Simulation summary

Formula	Symmetry	System	Method	Remark	Result
AgRh4La2Sb3	P-4m2, #115	-	GGA-PBEsol	-	density of electronic states g(E) within roughly 0.4 eV on either side of the Fermi level 0.620 states/eV per atom
La2Pt3InSi4	P-4m2	neutral Pt vacancy (5-fold site), 30-atom cell	GGA-PBEsol	-	density of electronic states g(E) within roughly 0.4 eV on either side of the Fermi level 0.361 states/eV per atom
V2Ru3Ir3	Pm	-	HSE12s	-	density of electronic states g(E) within roughly 0.4 eV on either side of the Fermi level 0.724 states/eV per atom
D022 VAl3	I4/mmm	Li substituting for V, 1 in 9	optB88-vdW	-	density of electronic states g(E) within roughly 0.4 eV on either side of the Fermi level 0.314 states/eV per atom
SnCuCa	P4/nmm, #129	manganese substituting for copper (Mn_Cu), 1 in 8	r²SCAN	-	density of electronic states g(E) within roughly 0.4 eV on either side of the Fermi level 0.444 states/eV per atom; degree of spin polarisation around EF 6.18 %; M_tot per cell 3.737 μB; highest spin moment of any atom 4.075 μB
ordered W0.5Mo1.5CuAl5	Cmmm, #65	neutral copper antisite on the molybdenum site (Cu_Mo) (next to 12 Al), 32-atom cell	r2SCAN+SOC	-	density of electronic states g(E) within roughly 0.4 eV on either side of the Fermi level 0.205 states/eV per atom
A15 Mo3Si	-	titanium substituting for silicon (Ti_Si), 1 in 8	HSE	-	density of electronic states g(E) within roughly 0.4 eV on either side of the Fermi level 0.409 states/eV per atom
Si6GeSn5	Cm	neutral Ge-on-Sn antisite (site 3 of 5), 36-atom cell	HISS	-	density of electronic states g(E) within roughly 0.4 eV on either side of the Fermi level 0.038 states/eV per atom
Mg5Sc4	I4/mmm	In substituting for Mg (next to 8 Mg and 4 Sc), 10% In	r²SCAN	-	density of electronic states g(E) within roughly 0.4 eV on either side of the Fermi level 0.887 states/eV per atom
Rh3ScB4	P63/m, #176	neutral rhodium vacancy defect (v_Rh), 32-atom cell	r²SCAN	-	density of electronic states g(E) within roughly 0.4 eV on either side of the Fermi level 0.231 states/eV per atom
Ni3RhGe4	Pm, #6	neutral nickel vacancy defect (v_Ni) (site 1 of 3), 32-atom cell	r²SCAN	-	density of electronic states g(E) within roughly 0.4 eV on either side of the Fermi level 0.326 states/eV per atom
Ti2PBi	P63/mmc, #194	-	r2SCAN+SOC	-	density of electronic states g(E) within roughly 0.4 eV on either side of the Fermi level 0.528 states/eV per atom
SrCu	Pnma	neutral Sr interstitial, 32-atom cell	r²SCAN	-	density of electronic states g(E) within roughly 0.4 eV on either side of the Fermi level 0.563 states/eV per atom
HfTi2Ag2S6	P-31m, #162	magnesium substituting for titanium (Mg_Ti), 16.7% Mg	GGA-PBEsol	-	density of electronic states g(E) within roughly 0.4 eV on either side of the Fermi level 0.453 states/eV per atom
PdZrMg	P31m, #157	tantalum substituting for zirconium (Ta_Zr), 1 in 9	r2SCAN+SOC	-	density of electronic states g(E) within roughly 0.4 eV on either side of the Fermi level 0.805 states/eV per atom
Pt2YLa	Amm2, #38	-	r²SCAN	-	density of electronic states g(E) within roughly 0.4 eV on either side of the Fermi level 0.654 states/eV per atom
FeAl	Pm-3m	Mn substituting for Al, 1 in 16	r²SCAN	doubtful	density of electronic states g(E) within roughly 0.4 eV on either side of the Fermi level 0.591 states/eV per atom; degree of spin polarisation around EF -25.81 %; M_tot per cell 15.12 μB; highest spin moment of any atom 2.777 μB
Pt4BaB4	I4/m, #87	-	r2SCAN+SOC	-	density of electronic states g(E) within roughly 0.4 eV on either side of the Fermi level 0.225 states/eV per atom
Al12W	Im-3, #204	beryllium substituting for aluminum (Be_Al), 8.33% Be	LDA	-	density of electronic states g(E) within roughly 0.4 eV on either side of the Fermi level 0.414 states/eV per atom
1T-HfTe2	P-3m1, #164	tantalum substituting for hafnium (Ta_Hf), 1 in 9	r2SCAN+D3(BJ)	-	density of electronic states g(E) within roughly 0.4 eV on either side of the Fermi level 0.282 states/eV per atom
Hf5Si3	P63/mcm, #193	beryllium substituting for silicon (Be_Si), 1 in 12	r2SCAN+SOC	-	density of electronic states g(E) within roughly 0.4 eV on either side of the Fermi level 0.461 states/eV per atom
Ni3PdGeSi	P3m1, #156	gold substituting for palladium (Au_Pd), 1 in 6	r²SCAN	-	density of electronic states g(E) within roughly 0.4 eV on either side of the Fermi level 0.475 states/eV per atom
V3Sc2O8	C2/m, #12	-	r²SCAN	-	density of electronic states g(E) within roughly 0.4 eV on either side of the Fermi level 0.240 states/eV per atom; degree of spin polarisation around EF 99.57 %; highest spin moment of any atom 1.662 μB
Nb2Ta2HfC5	R-3m, #166	-	GGA-PBEsol	-	density of electronic states g(E) within roughly 0.4 eV on either side of the Fermi level 0.294 states/eV per atom